First-principles data

With DFT-PBEsol, we obtain for Ti6CO2 (P-31m) a DOS near EF (about ±0.2 eV) of 0.826 states/eV per atom, a VRH shear modulus G of 84.98 GPa, a polycrystalline Young's modulus (Hill) of 223.3 GPa, a second-order elastic constant C11 of 333.0 GPa, a second-order elastic constant C12 of 140.7 GPa and a second-order elastic constant C13 of 126.6 GPa.

Calculations on Fe7Si (I4/mmm) with DFT-PBEsol yield a bulk modulus K of 211 GPa.

Calculations on SnInCu (F-43m) with DFT-HSE06 yield a formation energy from the elements of 0.0 eV/atom.

With DFT-PBEsol, we obtain for ScLiNaSbS4 (P2/m) a volume of 20 Å³/atom.